DFT results

crystal	case	theory	volume per cation site [Å³]	mean in-plane stress (positive if tensile) [GPa]
Ce-substituted Pca2₁ ZrO₂, 6.25% of cation sites	-2% biaxial strain relative to the polar phase's (111) plane, lowest-energy orientation for this phase, one Zr₃₀Ce₂O₆₄ SQS cell	r2SCAN+rVV10	33.65	-7.7